Computed values

## Ga₂O₃ in the amorphous phase, Ga atom (bonded to 4 O at 1.81 to 1.86 Å) (the lower in coupling of 2 such), melt-quench model no. 4, without defects
HSE06 on r2SCAN geometries results
remark: such values missed their lab check; a learned potential made the glass
quadrupole coupling C_Q of ⁷¹Ga: 8.0 MHz

## SiN adsorbed on Al/Rh-terminated RhAl(110)
rev-vdW-DF2 results
shortest bond from adsorbate N to surface Al: 1.96 Å
shortest bond from adsorbate N to surface Rh: 2.25 Å
shortest bond from adsorbate Si to surface Rh: 2.42 Å
shortest bond from adsorbate Si to surface Al: 2.67 Å
N-Si bond length within the adsorbate: 1.75 Å

## gaseous B(PH3)⁻, triplet, anion of: (phosphine)boron
r2SCAN-D4//ωB97X-D3(BJ) results
remark: the singlet is spin-contaminated, so the true gap is probably about twice this
electronic energy of the singlet relative to the triplet: 0.14 eV

## CH adsorbed on RhSi(011) (MnP type, b < a < c setting) with Si termination
optB88-vdW//rev-vdW-DF2 results
remark: the same calculation in rev-vdW-DF2 missed its lab check
formation energy (against CH4(g) and H2(g)): 2.03 eV

## O_i defect in amorphous In-Ga-Zn oxide, cation ratio In:Ga:Zn = 5:1:3, at a site where it rests at charge 0 as a peroxide ion, with O bonded to In at 2.15 Å, In at 2.15 Å, Ga at 2.33 Å, and O bonded to Ga at 1.91 Å, In at 2.51 Å, Fermi level at the conduction band minimum, against ½O2
HSE06 results
remark: a learned potential made the glass; not checked against measurements, and a related check on crystals missed; one site in one model
formation energy (charge 0): 0.81 eV
formation energy (charge -2): -0.59 eV

## MgAgSb [F-43m]
r2SCAN results
remark: without dispersion, so weakly bound layers or chains may lie too far apart
lattice constant a: 6.511 Å

## gaseous Cu(NH3), name: amminecopper
ωB97X-D3(BJ) results
zero-point energy: 1.015 eV
lowest harmonic wavenumber: 275 cm-1
highest harmonic wavenumber: 3609 cm-1

## B₂Zr [P6/mmm], nickel hopping between interstitial positions
PBEsol on r2SCAN geometries results
remark: not checked against measurements
migration barrier (within the (001) plane): 1.54 eV
migration barrier (in all three dimensions): 1.88 eV
energy of the true interstitial above the lowest form, where it takes a host atom's site: 1.26 eV
migration barrier as a true interstitial, never resting on a host atom's site: 0.28 eV